Crystal & Case & Method & Remark & Log10 of the uptake rate on H-terminated Si over that on SiO2 (400 °C) & Log10 of the uptake rate on H-terminated Si over that on SiO2 (500 °C) & Log10 of the uptake rate on H-terminated Si over that on SiO2 (600 °C) \\
\hline
(2×1)-reconstructed Si(100) with each dimer atom capped by a single H compared with amorphous SiO$_2$ bearing 4.1 OH/nm² & initial uptake of GeCl4 with no inhibitor, precursor gas at 10 Pa & transition-state theory on HSE06-D3(BJ)//r2SCAN+rVV10 (no better than guessing on published processes) & r2SCAN+rVV10 missed its lab check on sticking probabilities; first steps on ideal surfaces, not a film's selectivity; one patch of a glass that a learned potential made; the reference surface relaxed to a lower form; the slab has a lower form; this approach missed its lab check on selectivity; uptake on SiO2 may be too high & -4.0 & -3.2 & -2.6 \\